First-principles data

formula & method & remark & adatom-surface atom exchange rate per path at 25 °C [s⁻¹] & adatom-surface atom exchange rate per path at 100 °C [s⁻¹] & adatom-surface atom exchange rate per path at 250 °C [s⁻¹] & adatom-surface atom exchange rate per path at 400 °C [s⁻¹] \\
\hline
Os/Cu(100) (single adatom) & transition-state theory on PBEsol with r2SCAN+rVV10's prefactor & the same calculation in r2SCAN+rVV10 missed its lab check on barriers; the prefactor is assumed, and may be tenfold off & 300 & 31000 & 6.2e+06 & 1.2e+08 \\